When the CH₃CH(CH₃)OH adsorbate on Mo(110) precovered with acetylacetonate (acac) at an areal density of 2.3 nm⁻² (1.75 nm² cell, acac: acetylacetonate) is calculated with r2SCAN+rVV10//rev-vdW-DF2 (remark: the same calculation in rev-vdW-DF2 missed its lab check on clean surfaces; the layer has a lower arrangement that the search missed), the adsorption energy (negative if bound) is -0.84 eV.

We ran HSE06 on a pair made of a C dopant on a N site and a Mg dopant on a B site in h-BN (at the measured lattice, charge +1, spin 1/2, about Cs symmetry) and found that its net spin on all the B atoms is 0.02 electrons, its net spin on all the C atoms is -0.10 electrons, its net spin on all the Mg atoms is 0.01 electrons and its net spin on all the N atoms is 1.08 electrons.

We ran r2SCAN+rVV10 on a Ge dangling bond (backed by two Ge and one O) near the interface of GeO2 on Ge(001) (0.9 Å into the Ge from interface 1, total charge 0, reaction: Ge-F + H2O → Ge-OH + HF) (remark: one path at one site in one model; not checked against measurements) and found that its energy of the initial state relative to the neutral passivated site alone and H2O in the gas is -0.43 eV, its energy of the transition state relative to the neutral passivated site alone and H2O in the gas is 0.37 eV and its energy of the final state relative to the neutral passivated site alone and H2O in the gas is -0.36 eV.

We ran r2SCAN on HfO₂ in the antipolar orthorhombic Pbca structure with a non-compensated O vacancy content of 3.12% (per O site) (clamped to the polar phase's (111) plane at +2% biaxial strain, in its own lowest orientation, Hf32O62 cell) (remark: not checked against measurements) and found that its shortest edge of the pseudocubic cell is 5.061 Å, its middle edge of the pseudocubic cell is 5.081 Å and its longest edge of the pseudocubic cell is 5.277 Å.

We ran RPBE//rev-vdW-DF2 on the reaction TiCpCl3* + SiI3* → TiCpCl2* + SiClI3* on Si-terminated C49-TiSi2(021) (axes a < c < b) (remark: this method puts whole depositions too far uphill; an adsorbed state has a lower form, perhaps behind a barrier; the surface itself rearranges; an adsorbate has partly split) and found that its reaction energy (each species adsorbed separately) is -0.64 eV.

We ran HSE06 on r2SCAN geometries on an In atom (neighbours O at 2.12, 2.25, 2.26, 2.30 and 2.33 Å; H at 1.79 Å; nearest metal In at 3.15 Å; 1.79 Å from the defect) at interstitial H (charge -1; as H on metal; nearest metals In at 1.8 Å, Zn at 2.6 Å, In at 3.1 Å, Zn at 3.1 Å and Zn at 3.1 Å) in amorphous oxide of In and Zn in the atomic ratio 1:1 (remark: such values missed their lab check, which had only other elements; a learned potential made the glass; usually not the lowest form at this charge) and found that its quadrupole coupling C_Q of ¹¹⁵In is 341 MHz and its field-gradient asymmetry η is 0.71.

When a Mn dopant on a Si site in 3C-SiC [F4̄3m, #216] (3C polytype, charge +1, spin 1, about Td symmetry, nucleus: Si with 4 C at 1.88 to 1.89 Å, 4.36 Å from the atom with the most spin, mean of 6 alike) is calculated with r2SCAN on HSE06 geometries (remark: may be spin-contaminated), the net spin on the atom (in its Voronoi cell) is 0.000 electrons.

We ran HSE06 on C on O's site next to Ti on Hf's site in monoclinic HfO2 [P21/c] (charge -1, spin 1/2, on the O site with 4 Hf at a mean 2.20 Å, about C1 symmetry, nucleus: Ti with 6 O at 1.93 to 2.36 Å and 1 C at 1.98 Å, part of the defect, 1.98 Å from the atom with the most spin) (remark: transition-metal guests' couplings missed their lab check; this charge is never the stable one; much of the isotropic part may be the PAW potential's error; the orbital term is left out, and may be large) and found that its principal ⁴⁷Ti hyperfine value (smallest in size) is 0.30 MHz, its principal ⁴⁷Ti hyperfine value (middle in size) is 1.90 MHz, its principal ⁴⁷Ti hyperfine value (largest in size) is 2.51 MHz and its core-polarization part of the isotropic ⁴⁷Ti hyperfine coupling is -2.35 MHz.

We ran rev-vdW-DF2 on the band of the N-C stretch of CH3 bonded to N (mixed with the rock of CH3 bonded to N; N-C stretch of CH2 bonded to C and N; the 2nd highest in wavenumber of 3 such; one mode per cell) at the reacting site after the step Hf(NEtMe)4 → Hf(NEtMe)3* + NEtMe* on bare Ge(100), with buckled dimers (p(2×2)) (1.3 nm² cell) (remark: the product may have lower forms) and found that its mean length of the stretching bonds is 1.457 Å.

When an O atom (neighbours Ga at 1.82 Å (which has 4 O), Ga at 1.85 Å (3 O), Ga at 1.86 Å (5 O); 2.46 Å from the defect) at an O vacancy holding one H (charge -1; as H on metal; the missing O was bonded to 3 Ga; nearest metals Ga at 1.5 Å, Ga at 1.5 Å, Ga at 1.8 Å, Ga at 3.3 Å and Ga at 3.5 Å) in amorphous oxide of Ga and Zn in the atomic ratio 5:1 is calculated with LAK ΔSCF on r2SCAN geometries (remark: not checked against measurements; a learned potential made the glass; metals trap two of the electrons; without the cell's charged background, about 0.2 eV higher per unit of positive charge), the core-level O 1s binding-energy shift (relative to its element's mean in the defect-free film) is -0.11 eV.

We ran LAK on r2SCAN geometries on an In atom (neighbours O at 2.14, 2.14, 2.15, 2.15 and 2.19 Å; nearest metal Ga at 3.02 Å; 7.16 Å from the defect) at an O vacancy holding one H (charge 0; as H on metal; the missing O was bonded to 1 In and 2 Ga; nearest metals Ga at 1.8 Å, In at 2.1 Å, Ga at 2.8 Å, In at 3.5 Å and Ga at 3.7 Å) in amorphous oxide of In and Ga in the atomic ratio 1:1 (remark: a learned potential made the glass; it may ionize in a larger cell; this form is never the stable one in HSE06) and found that its net s spin on the atom (in its PAW sphere) is 0.003 electrons, its net p spin on the atom (in its PAW sphere) is 0.001 electrons and its net d spin on the atom (in its PAW sphere) is 0.000 electrons.

When the aqueous-phase scission of the Si-O linkage by H₃PO₄ with H₃O⁺ in the Si(CH₃)₃-OSiH₃ cluster representing a low-κ organosilicate dielectric (3 further explicit waters, etchant at 1 mol/L, its parts already together, direct path with no adduct) is calculated with ωB97M-V/SMD//B3LYP-D4 (remark: this method missed its lab check; the change with temperature is unreliable), the log10 of the Eyring rate per bond in s⁻¹ (80 °C, 1 mol/L of preassociated etchant) is -2.4 and the log10 of the Eyring rate per bond in s⁻¹ (160 °C, 1 mol/L of preassociated etchant) is -1.4.